Calculated properties

| Compound | Symmetry | Theory | Result |
|---|---|---|---|
| NaCl-type YTe | - | r²SCAN | mean ε2 of the transitions between bands from 800 to 2500 nm 2.1; mean absorption of a small sphere in water from 700 to 1350 nm 15.6 μm² per μm³; mean absorption of a small sphere in water from 400 to 700 nm 29.9 μm² per μm³ |
| SrLaTi2O5N | No. 7 | HSEsol | calculated band gap 2.8 eV |
| L21 Ru2TiGe | - | HSE | calculated band gap 0.7 eV |
| Li3CuS8 | No. 12 | r²SCAN | least plasma energy over polarisations 1.46 eV; ratio of the second-greatest to the greatest of the three principal plasma energies 0.66; share of sunlight that a flat surface absorbs 62 %; transmittance of daylight through a film 10 nm thick 75 %; plasmonic quality −ε1/ε2 at 633 nm 0.12; reflectance at 633 nm 31 % |